Fe3CrO6 (Cm) by r²SCAN+U -> density 4.79 g/cm³, energy above competing phases 48 meV/atom
Ba(OH)2·H2O (Pmc2_1) by PBE -> density 3.19 g/cm³, energy above competing phases 57 meV/atom, cohesive energy 4.01 eV/atom [expt.: Ba(OH)2(H2O) (phase not stated): density = 3.743 g/cm³ (298 K)]
V6O13 (Cm) by r2SCAN -> density 3.82 g/cm³, energy above competing phases 43 meV/atom, cohesive energy 5.97 eV/atom, states at Fermi level 0.31 per eV per atom [expt.: V6O13 (C2/m): density = 3.91 g/cm³]
Rb2C2O4(CO3) (P2_1) by r2SCAN -> density 2.52 g/cm³, energy above competing phases 25 meV/atom, cohesive energy 5.29 eV/atom
VNi8 (I4/mmm) by r²SCAN+rVV10 -> density 9.12 g/cm³, energy above competing phases 8 meV/atom, cohesive energy 5.01 eV/atom, states at Fermi level 0.98 per eV per atom
Cu2InGaSe4 (I-4) by r²SCAN+rVV10 -> density 5.70 g/cm³, energy above competing phases 4 meV/atom, cohesive energy 3.64 eV/atom
Na2CuF4 (P2_1/c) by r2SCAN -> density 3.67 g/cm³, energy above competing phases -17 meV/atom, cohesive energy 3.88 eV/atom
CaGa2As2 (R-3m) by r2SCAN -> density 4.77 g/cm³, energy above competing phases -21 meV/atom, cohesive energy 3.48 eV/atom [expt.: CaGa2As2 (trigonal): density = 4.793 g/cm³ (200 K, calculated from X-ray cell)]
Cs3NiGeO5 (Cm) by r²SCAN+U -> density 4.00 g/cm³, energy above competing phases 91 meV/atom
BaZnSbF (P4/nmm) by r²SCAN+rVV10 -> density 6.02 g/cm³, energy above competing phases -27 meV/atom, cohesive energy 3.93 eV/atom, states at Fermi level 0.07 per eV per atom
TlAuBr2Cl2 (C2/c) by r²SCAN+rVV10 -> density 6.12 g/cm³, energy above competing phases -9 meV/atom, cohesive energy 2.61 eV/atom
Fe2NBr (Pna2_1) by r²SCAN+rVV10 -> density 5.16 g/cm³, energy above competing phases 184 meV/atom, cohesive energy 4.20 eV/atom
YPt2B (P6_222) by PBE -> density 12.33 g/cm³, energy above competing phases -78 meV/atom, cohesive energy 6.39 eV/atom, states at Fermi level 0.22 per eV per atom
CaAlGe (P-6m2) by PBE -> density 3.34 g/cm³, energy above competing phases 44 meV/atom, cohesive energy 3.47 eV/atom, states at Fermi level 0.36 per eV per atom
TlF (thallium fluoride) (P4/nmm) by r²SCAN+rVV10 -> density 9.12 g/cm³, energy above competing phases -237 meV/atom, cohesive energy 3.51 eV/atom [expt.: TlF (Pbcm): cohesive energy = 582 kJ/mol, or 3.02 eV per atom (heats of formation); TlF (α): density = 8.36 g/cm³]
LaPt2Sn2 (Pmmn) by r2SCAN -> density 10.95 g/cm³, energy above competing phases 84 meV/atom, cohesive energy 5.27 eV/atom, states at Fermi level 0.57 per eV per atom
GdZn2 (P6/mmm) by PBE -> density 7.65 g/cm³, energy above competing phases 5 meV/atom, cohesive energy 2.35 eV/atom, states at Fermi level 0.85 per eV per atom
stibnite antimony trisulfide (Pnma) by r²SCAN+rVV10 -> density 4.56 g/cm³, energy above competing phases -68 meV/atom, cohesive energy 3.28 eV/atom [expt.: density = 4.562 g/cm³ (orthorhombic, 298 K), cohesive energy = 3.12 eV per atom (heats of formation)]
NbMoO2F4 (Imm2) by r²SCAN+U -> density 3.78 g/cm³
ZrTiNi6 (P6_3/mmc) by r2SCAN -> density 8.43 g/cm³, cohesive energy 5.21 eV/atom, states at Fermi level 0.201 per eV per atom
KPd5As3 (Cmcm) by r2SCAN -> density 7.84 g/cm³, energy above competing phases -19 meV/atom, cohesive energy 3.81 eV/atom, states at Fermi level 0.44 per eV per atom
Na8UP (P4/nmm) by r2SCAN -> density 2.13 g/cm³, energy above competing phases 63 meV/atom, cohesive energy 1.95 eV/atom, states at Fermi level 0.52 per eV per atom
Cs2Si2S5 (I-42m) by r²SCAN+rVV10 -> density 2.92 g/cm³, energy above competing phases 30 meV/atom, cohesive energy 4.13 eV/atom
KMnSb (P4/nmm) by r2SCAN -> density 4.03 g/cm³, energy above competing phases -172 meV/atom, cohesive energy 2.77 eV/atom
Os5Cu3 (P-6m2) by r2SCAN -> density 17.71 g/cm³, energy above competing phases 122 meV/atom, cohesive energy 6.41 eV/atom, states at Fermi level 0.60 per eV per atom
Sc2ClF5 (Amm2) by r²SCAN+rVV10 -> density 2.31 g/cm³, energy above competing phases 36 meV/atom, cohesive energy 5.72 eV/atom
LaPt2Si (Amm2) by r2SCAN -> density 11.56 g/cm³, energy above competing phases 61 meV/atom, cohesive energy 6.16 eV/atom, states at Fermi level 0.56 per eV per atom
HfNbSnB (P-3m1) by PBE -> density 9.43 g/cm³, energy above competing phases 70 meV/atom, cohesive energy 6.21 eV/atom, states at Fermi level 0.45 per eV per atom
NbCuAlH (P4/nmm) by r2SCAN -> density 6.66 g/cm³, cohesive energy 4.32 eV/atom, states at Fermi level 0.10 per eV per atom
full-Heusler LiRhGa2 by r2SCAN -> density 7.64 g/cm³, energy above competing phases -10 meV/atom, cohesive energy 3.75 eV/atom, states at Fermi level 0.34 per eV per atom
CsCuHg2S3 (P4_2/mmc) by r2SCAN -> density 6.41 g/cm³, cohesive energy 2.56 eV/atom, states at Fermi level 0.01 per eV per atom
YFe4Ge2 (Pnnm) by PBE -> density 7.45 g/cm³, energy above competing phases 7 meV/atom, cohesive energy 4.80 eV/atom, states at Fermi level 0.79 per eV per atom